DFT results

* hafnon (HfSiO4), fluorine–titanium complex (F_O–Ti_Hf), charge 0, spin 1/2, about Cs symmetry, nucleus: F with 1 Si at 1.65 Å and 1 Hf at 2.23 Å, part of the defect, 2.77 Å from the atom with the most spin: DFT-HSE06 (remark: in a test radical the isotropic part was over 25% off the all-electron value) principal ¹⁹F hyperfine value (smallest in size) 81.1 MHz, principal ¹⁹F hyperfine value (middle in size) 81.2 MHz, principal ¹⁹F hyperfine value (largest in size) 125 MHz, core-polarization part of the isotropic ¹⁹F hyperfine coupling -6.41 MHz
* Si2N2O (Cmc21), F on O's site next to F on O's site, charge -1, spin 1/2, about Cs symmetry, nucleus: F with 2 Si at 1.91 to 1.92 Å, part of the defect, 1.91 Å from the atom with the most spin: DFT-HSE06 (remark: this charge is never the stable one; in a test radical the isotropic part was over 25% off the all-electron value) principal ¹⁹F hyperfine value (smallest in size) 323 MHz, principal ¹⁹F hyperfine value (middle in size) 323 MHz, principal ¹⁹F hyperfine value (largest in size) 757 MHz, core-polarization part of the isotropic ¹⁹F hyperfine coupling -93.4 MHz
* 4H-SiC, carbon–fluorine complex (C_Si–F_C), 4H polytype, charge +2, spin 1/2, on the hexagonal site of Si and the quasi-cubic site of C, about Cs symmetry, nucleus: F with 2 Si at 1.89 Å, part of the defect, 2.7 Å from the atom with the most spin: DFT-HSE06 (remark: in a test radical the isotropic part was over 25% off the all-electron value) principal ¹⁹F hyperfine value (smallest in size) 448 MHz, principal ¹⁹F hyperfine value (middle in size) 450 MHz, principal ¹⁹F hyperfine value (largest in size) 470 MHz, core-polarization part of the isotropic ¹⁹F hyperfine coupling 7.34 MHz
* ferroelectric orthorhombic HfO2, carbon–fluorine complex (C_O–F_O), charge 0, spin 1/2, on the O site with 3 Hf at a mean 2.10 Å and the O site with 4 Hf at a mean 2.18 Å, about C1 symmetry, nucleus: F with 3 Hf at 2.19 to 2.29 Å and 1 O at 2.44 Å, part of the defect, 2.79 Å from the atom with the most spin: DFT-HSE06 (remark: this charge is never the stable one; the electron may be partly the host's own; in a test radical the isotropic part was over 25% off the all-electron value) principal ¹⁹F hyperfine value (smallest in size) 0.19 MHz, principal ¹⁹F hyperfine value (middle in size) -7.75 MHz, principal ¹⁹F hyperfine value (largest in size) -9.88 MHz, core-polarization part of the isotropic ¹⁹F hyperfine coupling -0.24 MHz